| crystal | symmetry | system | theory | remark | result |
|---|---|---|---|---|---|
| eta-AuSn4 | Ccce | (001)-oriented surface, 13.3 Å film | PET-OMAD-S (machine-learned potential) | - | surface energy σ 0.6 J/m2 |
| Si2CGe | Pmn21 | (100)-oriented surface, 5.0 Å film | MACE-MPA-0 (machine-learned potential) | - | surface energy σ 1.0 J/m2 |
| Al3GaO6 | Cm | neutral O vacancy (site 2 of 6), 30-atom cell, from the pure elements | MACE-MPA-0 (machine-learned potential) | - | formation energy E_f 6.6 eV |
| K2PtH4 | I4/mmm | (100)-oriented surface, 14.2 Å film | RPBE | doubtful: it includes the strain energy of another functional's geometry | surface energy σ 0.2 J/m2 |
| Mg2ZnO3 | P-3m1 | - | PET-MAD-S 1.6 (machine-learned potential) | - | cell volume per atom 9 Å³ per atom |
| NaLiSe | F-43m | - | PBE | - | K0 28 GPa |
| SnP3 | R-3m | (10-11)-oriented surface, 10.9 Å film | PBEsol | - | N(E) within ~0.2 eV of EF 0.222 states/eV per atom |
| wurtzite AlN | P63mc | germanium substitutional on aluminum (Ge_Al), under -0.5% of biaxial strain in the (0001) plane, 1 in 18 | PBEsol | - | max. atomic spin moment ms 0.185 Bohr magnetons |